HSE06 gives CrGeNbO<sub>6</sub> [No. 102] a theoretical band gap E<sub>g</sub> of 3.30 eV. r²SCAN+rVV10 gives AuNa<sub>2</sub>KS<sub>2</sub> [No. 58] an energy above the ground-state hull of 28 meV/atom, a crystal binding energy relative to isolated atoms of 3.23 eV per atom, a density of 4.08 g cm⁻³ and an energy of formation including the spin-orbit interaction of -1.028 eV per atom. r²SCAN+rVV10 predicts that C<sub>16</sub>H<sub>12</sub>Br<sub>2</sub>N<sub>4</sub>Zn [No. 2] has a formation energy from the elements of -0.03 eV per atom. r2SCAN predicts that NiMn<sub>2</sub>Sb<sub>6</sub> [No. 162] has an electronic density of states at the Fermi level N(E<sub>F</sub>) of 0.43 per eV per atom. r2SCAN gives MgBa<sub>3</sub>Ge<sub>2</sub>O<sub>8</sub> [No. 147] a G of 51.5 GPa, a modulus of elasticity of 130 GPa, a Poisson ratio (ν) of 0.26, a density of 5.62 g cm⁻³, a bulk modulus B of 91.3 GPa and an elastic anisotropy index Aᵁ of 0.42. r2SCAN gives NiCu5Zn2 [P4/mmm] an electronic density of states at the Fermi level N(E<sub>F</sub>) of 0.37 per eV per atom. r2SCAN predicts that SnCuDy<sub>3</sub>Se<sub>7</sub> [No. 173] has a Se 4p orbital occupancy per atom of 4.6 and a band center ε_4p − E<sub>VBM</sub> of occupied Se states of -2.53 eV. r2SCAN gives Ga<sub>3</sub>Cu<sub>2</sub>Ba<sub>3</sub> [No. 12] a theoretical band gap E<sub>g</sub> of 0.00 eV. r²SCAN+rVV10 gives PtC4N2H16Cl6 [Immm] an energy above the ground-state hull of 74 meV/atom, a crystal binding energy relative to isolated atoms of 3.62 eV per atom, a density of 2.17 g cm⁻³ and an energy of formation including the spin-orbit interaction of -0.459 eV per atom. r2SCAN gives Fe5Cu [Cmmm] an optical dielectric constant (real part, 633 nm) of -3.7 and an imaginary permittivity ε″ at 633 nm of 17. r2SCAN predicts that In<sub>4</sub>Cu<sub>3</sub>Sr<sub>8</sub>N<sub>5</sub> [No. 71] has a spectral extent of optical hyperbolicity of 0.68 eV and an interband ε<sub>2</sub> averaged over 800–2500 nm of 4.2. r²SCAN+rVV10 predicts that ZnCl<sub>2</sub> [No. 33] has an E(VB) − E(VB−1) of 0.00 eV.